First-principles data

According to MS-PBEl, a neutral Ni vacancy in dinickel boride in No. 225 (in the boron-rich limit, using a cell of 24 atoms) has a formation enthalpy of 1.56 eV.

According to DFT-HSE06, a neutral O vacancy (3-fold site) in AlK3O3 in No. 12 (28 atoms per supercell, pure elements as reference) (remark: doubtful: it includes the strain energy of another functional's geometry) has a formation enthalpy of 6.13 eV.

According to DFT-r2SCAN, a neutral Rh-on-Si antisite defect (9-fold site) in Rh6HfSi4 in No. 187 (33 atoms per supercell, pure elements as reference) has a formation enthalpy of 5.71 eV.

At the SevenNet-l3i5 (machine-learned potential) level, a neutral Cu vacancy in Ga2CuSc2 in No. 127 (30 atoms per supercell, pure elements as reference) shows a formation enthalpy of 1.26 eV.

At the PET-OMAD-S (machine-learned potential) level, a neutral Cu vacancy in Cu2NiIrSc4 in No. 166 (32 atoms per supercell, pure elements as reference) shows a formation enthalpy of 0.68 eV.

According to MACE-MPA-0 (machine-learned potential), a neutral La-on-Sc antisite defect (site 2 of 2) in Sc6YLa in No. 187 (24 atoms per supercell, pure elements as reference) has a formation enthalpy of 0.26 eV.

At the PET-MAD-S 1.6 (machine-learned potential) level, a neutral As interstitial in AlGa6AsSb6 in No. 160 (42 atoms per supercell, pure elements as reference) shows a formation enthalpy of 2.26 eV.

At the DFT-r2SCAN level, a neutral Al vacancy (13-fold site) in Ir3PtAl4 in P4/mmm (32-atom cell, from the pure elements) shows a formation enthalpy of 2.37 eV.

According to DFT (LDA), a neutral Ti-on-Pd antisite defect in AlZnPdTi in No. 216 (32 atoms per supercell, pure elements as reference) has a formation enthalpy of 1.16 eV.

At the r²SCAN+SOC level, a neutral Si vacancy (site 2 of 2) in MoSi3C4 in No. 25 (32 atoms per supercell, pure elements as reference) shows a formation enthalpy of 5.53 eV.

According to DFT-HSE06, a neutral Sc vacancy in AlCr2ScO6 in No. 146 (40 atoms per supercell, pure elements as reference) (remark: doubtful: it includes the strain energy of another functional's geometry) has a formation enthalpy of 11.57 eV.

At the r²SCAN+D3(BJ) level, a neutral Sr vacancy in Sr2Au4ZnSi3 in P-4m2 (30-atom cell, from the pure elements) shows a formation enthalpy of 3.86 eV.

According to optB88-vdW, neutral H at an interstitial site in WZn2MgO6 in No. 146 (40 atoms per supercell, pure elements as reference) (remark: doubtful: it includes the strain energy of another functional's geometry) has a formation enthalpy of 1.05 eV.

At the DFT-r2SCAN level, a neutral Ni-on-P antisite defect (5-fold site) in Ni3Ca2P4 in No. 115 (36 atoms per supercell, pure elements as reference) shows a formation enthalpy of 2.25 eV.

At the DFT-r2SCAN level, a neutral Al-on-Ga antisite defect in Al5Ga in No. 164 (in the gallium-rich limit, using a cell of 24 atoms) shows a formation enthalpy of -0.20 eV.

At the OFR2 level, a neutral Rh vacancy (site 2 of 2) in Rh2Sb in No. 62 (in the rhodium-rich limit, using a cell of 24 atoms) (remark: doubtful: it includes the strain energy of another functional's geometry) shows a formation enthalpy of 0.49 eV.

At the SevenNet-l3i5 (machine-learned potential) level, a neutral Rh vacancy (12-fold site) in Rh6BaGe4 in No. 187 (33 atoms per supercell, pure elements as reference) shows a formation enthalpy of 0.56 eV.

At the r²SCAN+D4 level, a neutral Zn vacancy (site 1 of 4) in Zn4S3Te in No. 160 (32 atoms per supercell, pure elements as reference) (remark: doubtful) shows a formation enthalpy of 2.54 eV.

At the DFT-r2SCAN level, a neutral Cd vacancy in Zn4CdMgTe6 in No. 156 (48 atoms per supercell, pure elements as reference) (remark: doubtful) shows a formation enthalpy of 2.46 eV.

At the DFT (LDA) level, a neutral Ge vacancy (site 3 of 6) in Sn2Ge6SeTe7 in No. 1 (32 atoms per supercell, pure elements as reference) (remark: doubtful: it includes the strain energy of another functional's geometry) shows a formation enthalpy of 0.51 eV.

At the DFT-PBEsol level, a neutral Ge-on-Cu antisite defect (5-fold site) in Cu3PdLa2Ge4 in No. 115 (30 atoms per supercell, pure elements as reference) shows a formation enthalpy of 0.45 eV.

At the MACE-MPA-0 (machine-learned potential) level, a neutral Au-on-Ag antisite defect in Cu2AgAu4 in No. 55 (28 atoms per supercell, pure elements as reference) shows a formation enthalpy of 0.00 eV.

At the DFT-HSE06 level, a neutral N vacancy (next to 1 Nb, 1 Ta and 4 Zr) in Nb3TaZr4N8 in No. 38 (32 atoms per supercell, pure elements as reference) (remark: doubtful: it includes the strain energy of another functional's geometry) shows a formation enthalpy of 3.09 eV.

At the SOGGA11 level, a neutral Cr-on-Ti antisite defect in CrV2Ti in No. 123 (32 atoms per supercell, pure elements as reference) (remark: doubtful: it includes the strain energy of another functional's geometry) shows a formation enthalpy of -0.35 eV.